Within MACE-MPA-0 (machine-learned potential), CaZnCdWO₆ in R3, rhombohedral is found to have an elastic stiffness constant C44 of 44.26 GPa, an isotropic Poisson ratio (VRH) of 0.310, a polycrystalline longitudinal sound velocity of 5.270 km s⁻¹, a shear sound speed (polycrystalline) of 2.765 km s⁻¹ and a θ_D from the mean sound velocity of 389.4 K.

Within PET-OMat-S (machine-learned potential), V₃Cr₃RhGa in R3, rhombohedral is found to have an elastic stiffness constant C44 of 110.3 GPa, an isotropic Poisson ratio (VRH) of 0.280, a polycrystalline longitudinal sound velocity of 6.501 km s⁻¹, a shear sound speed (polycrystalline) of 3.595 km s⁻¹ and a θ_D from the mean sound velocity of 508.3 K.

GeSi₄C₂ in R3m, rhombohedral was studied in PET-OMAD-S (machine-learned potential), where its elastic stiffness constant C44 equals 72.38 GPa, its isotropic Poisson ratio (VRH) equals 0.255, its calculated Vickers hardness (empirical relation) equals 10.69 GPa, its polycrystalline longitudinal sound velocity equals 7.872 km s⁻¹, its shear sound speed (polycrystalline) equals 4.514 km s⁻¹ and its θ_D from the mean sound velocity equals 615.5 K.

ZrMn₆GaSi₅ in P6̄m2, hexagonal was studied in SevenNet-0 (machine-learned potential), where its elastic stiffness constant C44 equals 53.76 GPa, its isotropic Poisson ratio (VRH) equals 0.355, its polycrystalline longitudinal sound velocity equals 6.300 km s⁻¹, its shear sound speed (polycrystalline) equals 2.983 km s⁻¹ and its θ_D from the mean sound velocity equals 426.6 K.

Within PET-OMat-S (machine-learned potential), La₂CoCuGe₂ in P6̄m2, hexagonal is found to have an elastic stiffness constant C44 of 30.34 GPa, an isotropic Poisson ratio (VRH) of 0.353, a polycrystalline longitudinal sound velocity of 4.008 km s⁻¹, a shear sound speed (polycrystalline) of 1.911 km s⁻¹ and a θ_D from the mean sound velocity of 229.5 K.

Within SevenNet-0 (machine-learned potential), IrPt₂AgO₆ in R3, rhombohedral is found to have an elastic stiffness constant C44 of 28.66 GPa, an isotropic Poisson ratio (VRH) of 0.399, a polycrystalline longitudinal sound velocity of 3.829 km s⁻¹, a shear sound speed (polycrystalline) of 1.572 km s⁻¹ and a θ_D from the mean sound velocity of 231.8 K.

Within MACE-MPA-0 (machine-learned potential), Be₂SnGeSb₄ in I4̄, tetragonal is found to have an elastic stiffness constant C44 of 32.88 GPa, an isotropic Poisson ratio (VRH) of 0.315, a polycrystalline longitudinal sound velocity of 4.154 km s⁻¹, a shear sound speed (polycrystalline) of 2.157 km s⁻¹ and a θ_D from the mean sound velocity of 238.9 K.

Within optPBE-vdW, Ti₃Te₂Se in R32, rhombohedral is found to have an elastic stiffness constant C44 of 89.34 GPa, an isotropic Poisson ratio (VRH) of 0.225, a polycrystalline longitudinal sound velocity of 5.170 km s⁻¹, a shear sound speed (polycrystalline) of 3.081 km s⁻¹ and a θ_D from the mean sound velocity of 371.7 K.

CaLiBi in P6₃/mmc, hexagonal was studied in PBEsol, where its elastic stiffness constant C44 equals 30.67 GPa, its isotropic Poisson ratio (VRH) equals 0.183, its polycrystalline longitudinal sound velocity equals 3.588 km s⁻¹, its shear sound speed (polycrystalline) equals 2.235 km s⁻¹ and its θ_D from the mean sound velocity equals 250.1 K.

MnPt₄Co₅ in P4/m, tetragonal was studied in SevenNet-0 (machine-learned potential), where its elastic stiffness constant C44 equals 78.59 GPa, its isotropic Poisson ratio (VRH) equals 0.370, its polycrystalline longitudinal sound velocity equals 4.270 km s⁻¹, its shear sound speed (polycrystalline) equals 1.937 km s⁻¹ and its θ_D from the mean sound velocity equals 276.6 K.

Within PET-OMat-S (machine-learned potential), FeCuSi in P6₃/mmc, hexagonal (remark: not the ground state) is found to have an elastic stiffness constant C44 of 47.83 GPa, an isotropic Poisson ratio (VRH) of 0.393, a polycrystalline longitudinal sound velocity of 5.277 km s⁻¹, a shear sound speed (polycrystalline) of 2.215 km s⁻¹ and a θ_D from the mean sound velocity of 330.0 K.

NiRu₆Al in P4/mmm, tetragonal (at the lattice parameters of NiCu₆Al) was studied in MACE-MPA-0 (machine-learned potential), where its elastic stiffness constant C44 equals 221.5 GPa, its isotropic Poisson ratio (VRH) equals 0.361, its polycrystalline longitudinal sound velocity equals 8.085 km s⁻¹, its shear sound speed (polycrystalline) equals 3.771 km s⁻¹ and its θ_D from the mean sound velocity equals 551.3 K.

Within PET-OMat-S (machine-learned potential), AlCoNi₂C in P4/mmm, tetragonal is found to have an elastic stiffness constant C44 of 47.78 GPa, an isotropic Poisson ratio (VRH) of 0.347, a polycrystalline longitudinal sound velocity of 6.737 km s⁻¹, a shear sound speed (polycrystalline) of 3.260 km s⁻¹ and a θ_D from the mean sound velocity of 496.7 K.

Ba₂Al₂P₂O in I4/mmm, tetragonal was studied in MACE-MPA-0 (machine-learned potential), where its elastic stiffness constant C44 equals 5.50 GPa, its isotropic Poisson ratio (VRH) equals 0.369, its polycrystalline longitudinal sound velocity equals 4.022 km s⁻¹, its shear sound speed (polycrystalline) equals 1.832 km s⁻¹ and its θ_D from the mean sound velocity equals 208.3 K.

Within MACE-MPA-0 (machine-learned potential), Fe₄CuPd₂Ni in P4/mmm, tetragonal is found to have an elastic stiffness constant C44 of 96.87 GPa, an isotropic Poisson ratio (VRH) of 0.329, a polycrystalline longitudinal sound velocity of 5.069 km s⁻¹, a shear sound speed (polycrystalline) of 2.557 km s⁻¹ and a θ_D from the mean sound velocity of 364.4 K.

Within PBEsol, Pb₃SSe₂ in P3̄m1, trigonal is found to have an elastic stiffness constant C44 of 49.30 GPa, an isotropic Poisson ratio (VRH) of 0.265, a polycrystalline longitudinal sound velocity of 3.446 km s⁻¹, a shear sound speed (polycrystalline) of 1.948 km s⁻¹ and a θ_D from the mean sound velocity of 214.1 K.

MnFe₂Co in I4/mmm, tetragonal was studied in SevenNet-l3i5 (machine-learned potential), where its elastic stiffness constant C44 equals 131.7 GPa, its isotropic Poisson ratio (VRH) equals 0.389, its polycrystalline longitudinal sound velocity equals 5.534 km s⁻¹, its shear sound speed (polycrystalline) equals 2.359 km s⁻¹ and its θ_D from the mean sound velocity equals 354.5 K.

Within PET-OMat-S (machine-learned potential), MoCu₂Al in P4/mmm, tetragonal is found to have an elastic stiffness constant C44 of 132.1 GPa, an isotropic Poisson ratio (VRH) of 0.306, a polycrystalline longitudinal sound velocity of 5.795 km s⁻¹, a shear sound speed (polycrystalline) of 3.063 km s⁻¹ and a θ_D from the mean sound velocity of 429.9 K.

CoPtFe₅ in R3m, rhombohedral was studied in MACE-MPA-0 (machine-learned potential), where its elastic stiffness constant C44 equals 26.37 GPa, its isotropic Poisson ratio (VRH) equals 0.411, its polycrystalline longitudinal sound velocity equals 4.413 km s⁻¹, its shear sound speed (polycrystalline) equals 1.714 km s⁻¹ and its θ_D from the mean sound velocity equals 247.9 K.

TiCo₄Al₃ in I4/mmm, tetragonal was studied in PET-OMat-S (machine-learned potential), where its elastic stiffness constant C44 equals 120.6 GPa, its isotropic Poisson ratio (VRH) equals 0.311, its polycrystalline longitudinal sound velocity equals 6.649 km s⁻¹, its shear sound speed (polycrystalline) equals 3.483 km s⁻¹ and its θ_D from the mean sound velocity equals 507.2 K.

Within PET-OMat-S (machine-learned potential), Ti₄FeRh in P4/mmm, tetragonal is found to have an elastic stiffness constant C44 of 64.08 GPa, an isotropic Poisson ratio (VRH) of 0.309, a polycrystalline longitudinal sound velocity of 6.045 km s⁻¹, a shear sound speed (polycrystalline) of 3.180 km s⁻¹ and a θ_D from the mean sound velocity of 431.2 K.

Within SevenNet-l3i5 (machine-learned potential), Y₂PbC in P6₃/mmc, hexagonal (at the lattice parameters of Y₂SnC) is found to have an elastic stiffness constant C44 of 45.60 GPa, an isotropic Poisson ratio (VRH) of 0.286, a polycrystalline longitudinal sound velocity of 4.444 km s⁻¹, a shear sound speed (polycrystalline) of 2.434 km s⁻¹ and a θ_D from the mean sound velocity of 287.3 K.

HfVSb in I4/mmm, tetragonal was studied in PET-MAD-S 1.6 (machine-learned potential), where its elastic stiffness constant C44 equals 24.84 GPa, its isotropic Poisson ratio (VRH) equals 0.356, its polycrystalline longitudinal sound velocity equals 4.005 km s⁻¹, its shear sound speed (polycrystalline) equals 1.896 km s⁻¹ and its θ_D from the mean sound velocity equals 237.7 K.

Within r2SCAN, KCaHgSb in P4̄3m, cubic is found to have an elastic stiffness constant C44 of 17.56 GPa, an isotropic Poisson ratio (VRH) of 0.217, a polycrystalline longitudinal sound velocity of 3.119 km s⁻¹, a shear sound speed (polycrystalline) of 1.876 km s⁻¹ and a θ_D from the mean sound velocity of 195.8 K.

Within HSE06, VCu₃ in Fm3̄m, cubic is found to have an elastic stiffness constant C44 of 117.3 GPa and an isotropic Poisson ratio (VRH) of 0.341.

NaCaLuH6 in P-6 was studied in PET-OMat-S+D3(BJ) (machine-learned potential), where its elastic stiffness constant C44 equals 44.08 GPa, its isotropic Poisson ratio (VRH) equals 0.178, its polycrystalline longitudinal sound velocity equals 4.890 km s⁻¹, its shear sound speed (polycrystalline) equals 3.061 km s⁻¹ and its θ_D from the mean sound velocity equals 459.9 K.

HgAsSb in P3m1 was studied in LDA, where its elastic stiffness constant C44 equals 33.32 GPa, its isotropic Poisson ratio (VRH) equals 0.332, its polycrystalline longitudinal sound velocity equals 3.299 km s⁻¹, its shear sound speed (polycrystalline) equals 1.654 km s⁻¹ and its θ_D from the mean sound velocity equals 192.1 K.

PbMn₂F₆ in P3̄1m, trigonal was studied in PBEsol, where its elastic stiffness constant C44 equals 31.26 GPa, its maximum site-projected spin moment equals 4.540 Bohr magnetons, its magnetocrystalline anisotropy energy (positive for an easy axis) equals -0.023 meV/atom, its magnetocrystalline anisotropy constant K (K > 0 for an easy axis) equals -0.245 MJ/m³, its local orbital moment on the most magnetic species equals 0.001 Bohr magnetons and its isotropic Poisson ratio (VRH) equals 0.363.

Within SevenNet-0 (machine-learned potential), CoNi2Al3 in P4/mmm is found to have an elastic stiffness constant C44 of 80.40 GPa, an isotropic Poisson ratio (VRH) of 0.364, a polycrystalline longitudinal sound velocity of 6.342 km s⁻¹, a shear sound speed (polycrystalline) of 2.929 km s⁻¹ and a θ_D from the mean sound velocity of 430.2 K.

NbSi5C6 in P-4m2 was studied in PET-MAD-S 1.6 (machine-learned potential), where its elastic stiffness constant C44 equals 113.9 GPa, its isotropic Poisson ratio (VRH) equals 0.251, its polycrystalline longitudinal sound velocity equals 9.533 km s⁻¹, its shear sound speed (polycrystalline) equals 5.494 km s⁻¹ and its θ_D from the mean sound velocity equals 817.4 K.

Within PET-OMat-S (machine-learned potential), Sr₂TaPt₄Si₃ in P4̄m2, tetragonal is found to have an elastic stiffness constant C44 of 55.01 GPa, an isotropic Poisson ratio (VRH) of 0.373, a polycrystalline longitudinal sound velocity of 3.927 km s⁻¹, a shear sound speed (polycrystalline) of 1.769 km s⁻¹ and a θ_D from the mean sound velocity of 221.7 K.

Within PET-OMat-S (machine-learned potential), Ti₂Fe₂Rh₂ZnAl in P4̄m2, tetragonal is found to have an elastic stiffness constant C44 of 92.87 GPa, an isotropic Poisson ratio (VRH) of 0.289, a polycrystalline longitudinal sound velocity of 6.120 km s⁻¹, a shear sound speed (polycrystalline) of 3.332 km s⁻¹ and a θ_D from the mean sound velocity of 466.8 K.